Compound  Space group  System  Theory  Remark  Result
Ba2CdH6  Fm-3m  -  LDA  without LO-TO splitting  highest Γ-point phonon frequency 1200 cm⁻¹
KCdSbBrCl5  P1  -  SCAN+rVV10  doubtful: it includes the strain energy of another functional's geometry  mixing enthalpy with respect to P312 KCdSbCl6 and P312 KCdSbBr6 -0.267 meV per atom
rhombohedral InGaN2  R3m, no. 160  -  PET-OMat-S (machine-learned potential)  -  volume 13.9 Å³/atom
H4SnNI3  R3  on the lattice of H4SnNBr3  MACE-MPA-0 (machine-learned potential)  without LO-TO splitting  highest Γ-point phonon frequency 3199 cm⁻¹
cubic Ba2TiPdO6  Fm-3m, no. 225  -  r2SCAN  -  VRH Poisson's ratio 0.253; longitudinal acoustic velocity (polycrystalline average) 6.691 km s⁻¹; polycrystalline shear wave velocity 3.846 km s⁻¹; Debye temperature from elastic constants 542.9 K
tetragonal K2AgF5  P4/mmm, no. 123  -  LDA  -  formation energy per atom -2.17 eV atom⁻¹
trigonal Pt2AgGa2  P-3m1, no. 164  on the lattice of Pt2ZnGa2  HSE06  -  near-Fermi-level density of states (DOS, window half-width ≈ 0.2 eV) 0.292 states/eV per atom
tetragonal Sc2InN3  I4/mmm, no. 139  at 5 GPa  HSE06  -  computed band-gap energy 1.56 eV
La2Ir2Ni  Immm  +4.5% biaxial strain in the (001) plane, other dimensions held  r2SCAN+rVV10  -  near-Fermi-level density of states (DOS, window half-width ≈ 0.2 eV) 0.509 states/eV per atom; E_strained − E_unstrained 69.08 meV per atom; ⟨σ∥⟩ (tension positive) 10.45 GPa
orthorhombic Cu2SiO3  Cmc2_1, no. 36  +0.8% biaxial strain in the (100) plane  r2SCAN+D3(BJ)  -  E_strained − E_unstrained 1.723 meV per atom; ⟨σ∥⟩ (tension positive) 2.791 GPa
tetragonal La4CuZn  P4/mmm, no. 123  -  PET-OMAD-S (machine-learned potential)  doubtful: it relaxed to a cell whose proportions differ from the given one's by over 8%  elastic stiffness constant C44 13.92 GPa; VRH Poisson's ratio 0.348; longitudinal acoustic velocity (polycrystalline average) 2.645 km s⁻¹; polycrystalline shear wave velocity 1.278 km s⁻¹; Debye temperature from elastic constants 142.9 K
orthorhombic CuSbSe  Pmn2_1, no. 31  -  r2SCAN-L  doubtful: it includes the strain energy of another functional's geometry  formation energy per atom -0.10 eV atom⁻¹